Calculated properties

PBEsol run on Ru₄PdSi₅ (110) surface (P4/mmm), 6.2 Å film finished: density of electronic states g(E) within roughly 0.2 eV on either side of the Fermi level = 0.507 states/eV per atom
r²SCAN run on Ti₂NbCN₂ (110) surface (I4mm), 8.6 Å film finished: density of electronic states g(E) within roughly 0.2 eV on either side of the Fermi level = 0.379 states/eV per atom